Computed values

HSE06 gives zincblende HgTe (under an applied pressure of 3 GPa) a theoretical Eg of 0.00 eV. In the lab, HgTe (zincblende, F-43m) at ambient pressure shows a band gap of 0.0 eV (298 K, zero-gap, direct). HSEsol gives Ni3O6Se (R3, no. 146) (remark: not the ground state) a theoretical Eg of 1.66 eV.